We ran r²SCAN on Nd2ZrC2Se [P6_3/mmc] and found that its shear modulus is 73 GPa and its Young's modulus is 183 GPa.
We ran GGA-PBE on YScNi2 [Fm-3m] and found that its net moment is 0.00 μB/atom.
When Cu2ScAlO4 [C2/m] is calculated with HSE, the calculated band gap is 3.36 eV.
We ran r²SCAN+rVV10 on Hf2Se [P-3m1] and found that its volume is 20.7 Å³/atom.
When V3B2 [P4/mbm] is calculated with r²SCAN, the density is 5.93 g/cm³, the energy above competing phases is -61 meV/atom, the cohesive energy is 6.08 eV/atom and the states at Fermi level is 0.31 per eV per atom. Experiment gives it a density of 5.787 g/cm³ (X-ray density).
We ran GGA-PBEsol on cation-initiated AlGaIn2As4 on AlGaAsSb under +0% strain and found that its size of the barrier's strain is 0.408 %.
We ran r²SCAN+rVV10 on La5Ni2Ir3 [Immm] and found that its work function of the lowest termination of the easiest face is 2.44 eV.
When the (0001) LiTh4Sb2Te3 surface [P6_3/mmc] (another cut of the same face) is calculated with r²SCAN+rVV10, the surface energy is 0.46 J/m2.
We ran VASP (PBEsol) on Si, doped with 10^20.25 cm⁻³ Al, grown at 1200 °C with 10^−1 bar of hydrogen, annealed at 300 °C (remark: in holes, at the solubility limit) and found that its log10 of the doping limit per cm³ is 19.68.
When Hg2SiO4 [Fddd] is calculated with r²SCAN+rVV10, the net moment is 0.00 μB/atom.
When AgZn2GaSe4 [I-42m] is calculated with r²SCAN+rVV10, the net moment is 0.00 μB/atom.
We ran r²SCAN, with faces that PET-OMat relaxed and DFT didn't on chalcopyrite CuAlS2 [I-42d] and found that its formation energy of a 5 nm particle, from slabs that a learned potential alone relaxed is -0.897 eV per atom.